PBEsol+DMFT gives Ga2AlCo2 in P-3m1 (using the Co2AlSi2 cell parameters) a largest persistent d-electron local moment in the paramagnet of 0.153 μB, a highest instantaneous on-site magnetic moment of the d electrons of 1.317 μB and a quasiparticle mass enhancement of 1.321. DFT-PBEsol predicts that ordered Rb0.4Na0.6Br in C2/m ([001] axis strained uniaxially by +1%) has a directionally averaged hole effective mass (harmonic mean) of 1.257 m_0, a strain energy per atom of 0.154 meV atom⁻¹ and a uniaxial stress σ (positive in tension) of 0.203 GPa. PET-MAD-S 1.6 (machine-learned potential) gives InGeTe2 in Imma a bulk modulus B0 of 43 GPa. MACE-MPA-0 (machine-learned potential) predicts that Na2Se5 in C2/m has a volume of 26.6 Å3/atom. DFT (LDA) predicts that Ag4Cl2IBr in Fmm2 (remark: doubtful: it includes the strain energy of another functional's geometry) has an energy per atom referenced to the I-4 atomic arrangement of 2.141 meV atom⁻¹. optB88-vdW predicts that 4H-ZnS in P63mc has a directionally averaged hole effective mass (harmonic mean) of 0.398 m_0. Experiment gives ZnS (phase not stated) a hole mass of 0.58 m_e (300 K, zincblende and wurtzite not distinguished). HSE12 gives Mg2CaS3 in C2/m a volume of 19.3 Å3/atom. PET-OMAD-S (machine-learned potential) predicts that Y4In3BN8 in P3m1 (remark: without LO-TO splitting) has a maximum zone-center phonon frequency (no LO-TO splitting) of 1177 cm⁻¹.